Relaxed structures from a DFT study of a C dangling bond (backed by three Si) near the interface of SiO2 on the polar faces of 4H-SiC

They can include metastable forms and reference structures, such as a clean host or a free molecule. Learned potentials proposed many of the starting structures, and made any amorphous part.

A reaction's end (C91H8O63Si120), relaxed in HSE06:
282
Lattice="11.0972 0 0 -0.4268 11.089 0 -0.8096 0.6209 25.9901" pbc="T T T"
C 4.066 4.635 0.516
H 8.424 5.429 0.59
C 9.182 6.253 0.647
C 3.154 7.623 0.637
C 4.921 1.632 0.658
C 0.962 5.288 0.733
C 6.148 6.867 0.715
C 8.259 9.1 0.706
C 10.855 0.114 0.779
C 7.95 1.054 0.759
C 1.884 2.383 0.779
C 10.019 3.017 0.83
C 7.022 3.877 0.82
C 0.168 8.283 0.829
C 5.293 9.818 0.797
C 2.306 10.559 0.772
Si 3.63 2.902 1.242
Si 2.758 5.845 1.183
Si 6.579 2.209 1.342
Si 5.772 5.096 1.297
Si 7.814 7.424 1.331
Si 4.862 8.083 1.343
Si 7.01 10.358 1.295
Si 1.459 0.664 1.397
Si 0.609 3.572 1.415
Si -0.225 6.567 1.447
Si 1.886 8.818 1.359
Si 9.978 9.509 1.389
Si 4.024 11.046 1.373
Si 9.629 1.324 1.523
Si 8.634 4.01 1.498
C 2.745 5.839 3.135
C 3.62 2.896 3.172
C 5.715 5.117 3.213
C 7.877 7.318 3.213
C 4.869 8.07 3.227
C 1.898 8.801 3.244
C 7.025 10.309 3.209
C 1.465 0.665 3.275
C 6.583 2.13 3.256
C 0.622 3.602 3.284
C 8.753 4.355 3.292
C -0.232 6.56 3.291
C 9.994 9.521 3.269
C 4.026 11.031 3.252
C 9.598 1.377 3.355
Si 5.311 3.384 3.85
Si 2.346 4.121 3.833
Si 7.424 5.593 3.846
Si 4.443 6.338 3.834
Si 6.583 8.568 3.839
Si 6.159 0.423 3.879
Si 3.183 1.178 3.866
Si 0.209 1.888 3.937
Si 8.28 2.605 3.92
Si 10.456 4.836 3.912
Si 1.494 7.067 3.855
Si 9.576 7.802 3.889
Si 3.6 9.305 3.874
Si 0.615 10.023 3.89
Si 8.717 10.741 3.916
C 2.343 4.122 5.742
C 7.442 5.594 5.741
C 4.447 6.342 5.737
C 1.488 7.069 5.749
C 6.587 8.558 5.737
C 6.163 0.408 5.769
C 3.181 1.17 5.768
C 0.198 1.893 5.807
C 8.293 2.627 5.788
C 5.31 3.377 5.752
C 10.444 4.846 5.782
C 9.581 7.802 5.77
C 3.603 9.3 5.767
C 0.617 10.026 5.782
C 8.719 10.748 5.791
Si 1.48 0.664 6.411
Si 9.577 1.389 6.396
Si 6.577 2.131 6.386
Si 3.612 2.889 6.393
Si 0.641 3.625 6.39
Si 8.725 4.36 6.377
Si 5.726 5.109 6.36
Si 2.759 5.841 6.388
Si -0.218 6.576 6.377
Si 7.861 7.323 6.364
Si 4.88 8.063 6.375
Si 1.904 8.794 6.393
Si 10.007 9.526 6.404
Si 7.009 10.271 6.404
Si 4.032 11.021 6.399
C 5.725 5.111 8.243
C -0.214 6.58 8.249
C 7.86 7.33 8.238
C 1.477 0.667 8.298
C 9.574 1.388 8.264
C 6.578 2.123 8.266
C 3.612 2.883 8.29
C 0.644 3.626 8.264
C 8.729 4.356 8.252
C 2.756 5.84 8.283
C 4.885 8.063 8.268
C 1.905 8.794 8.282
C 10.009 9.532 8.286
C 7.011 10.276 8.292
C 4.031 11.018 8.293
Si 6.989 3.856 8.838
Si 9.161 6.114 8.827
Si 7.871 0.915 8.92
Si 4.88 1.649 8.945
Si 1.909 2.399 8.93
Si 10.039 3.103 8.852
Si 4.032 4.607 8.919
Si 1.051 5.345 8.915
Si 6.162 6.83 8.89
Si 3.187 7.564 8.919
Si 0.197 8.299 8.905
Si 8.294 9.043 8.906
Si 5.306 9.782 8.926
Si 2.33 10.52 8.92
Si -0.666 11.263 8.912
C 10.051 3.091 10.71
C 6.981 3.846 10.686
C 9.161 6.119 10.673
C 7.876 0.921 10.827
C 1.906 2.408 10.832
C 4.037 4.608 10.823
C 1.05 5.341 10.821
C 6.164 6.829 10.784
C 3.192 7.566 10.822
C 0.193 8.293 10.792
C 8.294 9.043 10.798
C 5.307 9.782 10.827
C 2.326 10.522 10.806
C -0.67 11.272 10.801
C 4.878 1.649 10.871
Si 8.731 4.352 11.092
Si 1.47 0.673 11.409
Si 5.77 5.091 11.388
Si -0.259 6.559 11.398
Si 7.881 7.297 11.388
Si 1.896 8.797 11.42
Si 10.012 9.54 11.396
Si 7.019 10.277 11.44
Si 9.585 1.424 11.455
Si 6.604 2.163 11.452
Si 3.599 2.9 11.502
Si 0.602 3.62 11.459
Si 2.763 5.841 11.454
Si 4.9 8.058 11.465
Si 4.02 10.996 11.482
C 8.738 4.336 12.814
C 1.475 0.676 13.264
C 5.817 5.08 13.266
C -0.286 6.529 13.297
C 7.9 7.266 13.281
C 1.877 8.794 13.293
C 10.015 9.555 13.263
C 7.019 10.277 13.326
C 9.581 1.45 13.429
C 6.62 2.176 13.381
C 0.562 3.624 13.409
C 2.783 5.857 13.357
C 4.918 8.053 13.404
C 4.019 10.978 13.403
C 3.581 2.921 13.461
Si 10.192 4.79 13.844
Si 7.637 5.433 13.79
Si 9.595 7.811 13.844
Si 8.355 2.879 13.873
Si 4.555 6.296 13.919
Si 1.42 7.069 13.894
Si 0.617 10.044 13.882
Si 8.728 10.772 13.927
Si 6.17 0.427 13.964
Si 3.16 1.146 13.96
Si 0.223 1.871 13.991
Si 5.348 3.414 13.959
Si 2.245 4.195 14.042
Si 6.663 8.524 13.958
Si 3.554 9.213 14.033
C 8.718 4.405 15.13
H 1.26 7.14 15.341
O 4.794 6.162 15.546
O 9.538 7.941 15.474
O 0.669 10.213 15.525
O 6.071 0.439 15.58
O 2.951 1.027 15.588
O 0.426 1.656 15.649
O 5.514 3.631 15.588
O 6.992 8.559 15.588
O 3.325 8.938 15.649
O 8.735 10.509 15.557
O 1.989 4.485 15.658
Si 8.487 9 16.123
Si 1.527 0.543 16.213
H 8.7 4.445 16.215
Si 5.185 4.916 16.515
Si 6.222 0.749 17.142
H 10.402 1.77 17.083
Si 2.399 5.137 17.093
O 2.441 6.751 17.085
Si 3.074 8.247 17.11
O 7.455 1.771 17.325
O 3.879 4.573 17.398
O 6.269 5.281 17.648
O 4.888 1.47 17.726
O 8.747 8.947 17.689
O 4.529 8.19 17.795
O 1.223 11.496 17.812
O 10.022 1.555 17.944
O 6.06 10.409 17.867
O 2.076 9.099 18.058
O 1.511 4.594 18.329
Si 8.611 2.162 18.382
O 8.713 3.785 18.498
Si 5.57 9.072 18.643
O 8.945 6.486 18.709
Si 8.385 7.991 18.935
Si 1.475 10.324 18.929
O 6.775 8.076 19.045
Si 4.553 2.22 19.125
Si 5.876 5.04 19.243
O 2.992 2.602 19.259
O 5.48 3.488 19.404
Si 8.694 5.075 19.479
Si 1.896 3.71 19.647
O 0.063 10.028 19.643
H 4.828 5.938 19.717
O 8.186 1.473 19.782
O 4.855 9.555 19.993
O 7.219 5.227 20.126
O 2.506 10.666 20.15
O 0.539 3.01 20.186
O 4.965 1.162 20.263
O 9.046 8.602 20.261
O 9.788 4.85 20.636
Si 4.053 10.773 20.66
Si -1.003 9.696 20.808
O 2.463 4.641 20.874
Si 8.683 1.174 21.282
Si -0.5 3.605 21.286
O 9.253 10.982 21.312
O 9.558 2.466 21.74
O 1.124 6.711 21.728
O -0.216 9.014 22.051
O 7.354 0.949 22.203
Si 1.69 5.25 22.169
O 4.508 10.706 22.212
O 0.429 4.238 22.473
Si 0.245 7.633 22.722
O 10.043 6.744 23.147
Si 5.619 11.548 23.054
O 2.544 5.509 23.515
O 5.233 1.588 23.842
O 1.156 7.911 24.036
O 4.096 3.701 24.217
O 8.794 4.541 24.21
O 5.067 6.021 24.304
O 3.937 8.224 24.294
O 6.68 8.259 24.331
O 2.346 10.119 24.347
O 6.144 10.652 24.277
O -0.015 11.297 24.35
O 2.635 1.582 24.384
O 9.751 2.094 24.352
O 8.696 10.425 24.352
Si 9.645 5.921 24.462
Si 3.699 5.176 24.618
Si 4.085 2.216 24.762
Si 5.308 7.527 24.838
Si 2.433 8.569 24.777
Si 7.305 9.708 24.841
Si 1.486 11.336 24.919
Si 9.617 11.677 24.902
Si 8.755 3.153 25.089
O -0.082 5.642 25.314
O 8.748 7.025 25.281
O 7.473 2.092 25.373
H 0.988 3.015 25.675
H -0.654 8.864 25.725
H 4.461 10.453 25.694
